DFT results

Within the RPA on a reaction (on r2SCAN's orbitals), nickel triphosphide in Im3̄, #204 is found to have a V_avg (RPA, vs. Li, lower cutoff 0.05 V) of 0.96 V. Within the RPA on a reaction (on r2SCAN's orbitals, with some energies from r2SCAN+rVV10), FeCu₃S₈ in R3̄, #148 (remark: from its rivals) is found to have a V_avg (RPA, vs. Li, lower cutoff 0.05 V) of 2.11 V.